Crystal  System  Theory  Remark  Barrier to polarisation reversal [meV per 4-atom cell]
monolayer SnSe (SnS type)  under +2% biaxial strain, homogeneous polarization switching with fixed lattice constants  DFT (PBEsol)  not checked against measurements  1.29